Calculated properties

orthorhombic Br1 Hf1 I5 Ti1 (space group No. 38), 2 + 2 superlattice / rev-vdW-DF2 / mean distance from Hf to its 7 nearest neighbours: 2.874 Å